Compound, Space group, Method, Result
TlPu2F7, Cmmm, r2SCAN shifted to the HSE06 gap, refractive index at 589 nm (along a) 1.60; refractive index at 589 nm (along b) 1.60; refractive index at 589 nm (along c) 1.62
C4H12Cl4S2Sn, P2_1/c, r2SCAN+rVV10, "electrons per atom (filled shells, Sn 5s) 1.1; band centre from the valence band top (filled shells, Sn 5s) -7.58 eV; electrons per atom (filled shells, Sn 5p) 1.8; electrons per atom (filled shells, C 2p) 3.4; electrons per atom (filled shells, H 1s) 0.6; band centre from the valence band top (filled shells, H 1s) -4.57 eV"